crystal, symmetry, theory, compression modulus [GPa], observed
Al2In2GaP5, Pm, MACE-MPA-0+D3(BJ) (machine-learned potential), 89, -
trigonal C6Si2TiW3, P31m, MACE-MPA-0 (machine-learned potential), 161, -
Hf2SiGeO8, P-1, SevenNet-0 (machine-learned potential), 211, -
Zn2SnGeO6, R3, rigid-ion Morse (force field), 165, -
triclinic Cd5Hg3SSeTe6, P1, Stillinger-Weber (force field), 45, -
orthorhombic GeMgO4Zn, Imma, SevenNet-0 (machine-learned potential), 164, -
orthorhombic AlInNi2Zr, Cmmm, MACE-MPA-0 (machine-learned potential), 109, -
trigonal Ge2Mg3N6Si, P31m, PBEsol, 145, -
TaWMo3, Cm, PET-OMat-S (machine-learned potential), 249, -
trigonal GeSi3, P3m1, r2SCAN, 91, -
Cd2SO, P4/mmm, LDA, 116, -
silver, -, PBE, 91, bulk modulus 100 GPa (fcc)
Si5Ge3Sn2, R3m, GFN1-xTB (tight binding), 69, -
trigonal InN2Sc, P3m1, PET-MAD-S 1.6 (machine-learned potential), 133, -
rhombohedral In2SeTe, R3m, PET-MAD-S 1.6+D3(BJ) (machine-learned potential), 27, -
trigonal Ba3HfO9Ti2, P-3m1, SevenNet-l3i5 (machine-learned potential), 159, -